Calculated properties

1. AlGa<sub>2</sub>Sb<sub>3</sub> [#8]: PET-OMat-S (machine-learned potential) relative energy vs. Imm2 ordering -0.271 meV per atom
2. Zn<sub>2</sub>CdSe<sub>3</sub> [#9]: PET-MAD-S 1.6 (machine-learned potential) relative energy vs. Imm2 ordering -0.066 meV per atom